Simulation summary

| Compound | Case | Theory | Remark | Binding energy (positive if bound) relative to 2 separate atoms of interstitial F 5.1 Å into the GaN (Fermi level at the VBM of GaN) [eV] | Binding energy (positive if bound) relative to 2 separate atoms of interstitial F 5.1 Å into the GaN (Fermi level at mid-gap of GaN) [eV] | Binding energy (positive if bound) relative to 2 separate atoms of interstitial F 5.1 Å into the GaN (Fermi level at the CBM of GaN) [eV] |
|---|---|---|---|---|---|---|
| an N vacancy with added 2 F near the interface of HfO2 on GaN(0001) | 1.5 Å into the GaN from interface 1, the Ga face, (0001), of GaN against HfO2 | hybrid DFT (HSE06) | one site in one model; the defect moves or rebonds away from this site; includes a wider rearrangement of the stack; not checked against measurements | 7.44 | 7.44 | 4.37 |